{"compound": "bare amorphous InGaZnO4", "system": "surface Ga atom (bonded to 3 O, and to F of the adsorbate; 1.2 Å below the adsorbate-free surface's top heavy atom) beside intact adsorbed WF6, coverage 0.86 per nm²", "method": "r²SCAN ΔSCF on r²SCAN+rVV10 geometries", "remark": "its lab check passed, but had no case like this; one small patch, and a learned potential made the glass; partly dissociated, with a bond stretched by over 18%; its calibration, in a metal, may not carry over; a bond of the surface opens", "gallium 2p3/2 ionisation energy referred to the adsorbate-free surface's vacuum level after calibration against a single measured line [eV]": 1124.12}
{"compound": "bare GaN(10-10)", "system": "surface Ga atom (bonded to 3 N, and to Cl of the adsorbate; 0.1 Å below the adsorbate-free surface's top heavy atom; one of 3 alike) beside the adsorbed product of the step HfCl4 → HfCl3* + Cl*, coverage 1.01 per nm²", "method": "r²SCAN ΔSCF on r²SCAN+rVV10 geometries", "remark": "its lab check passed, but had no case like this; its calibration, in a metal, may not carry over; the product may have lower forms", "gallium 2p3/2 ionisation energy referred to the adsorbate-free surface's vacuum level after calibration against a single measured line [eV]": 1121.95}
{"compound": "GaAs(110) with coadsorbed OH and H, one on each first-layer Ga and As atom, respectively", "system": "surface Ga atom (bonded to O and 3 As; 1.4 Å below the surface's top heavy atom; one of 6 alike)", "method": "HSE06 ΔSCF on r²SCAN+rVV10 geometries", "remark": "its lab check passed, but had no case like this; the surface is metastable, as it has a lower form; its calibration, in a metal, may not carry over", "Ga 2p3/2 BE (vs. E_vac, one-point calibration to experiment) [eV]": 1121.95}